Compound & Functional & Remark & Activation barrier with respect to the separately adsorbed reactants [eV] \\
\hline
elementary step MoOCl4* + B* → MoOCl3* + BCl* on Mo(110) & RPBE//rev-vdW-DF2 & the barrier may be far too high, as the path may not begin at the reactant's lowest pose & 0.68 \\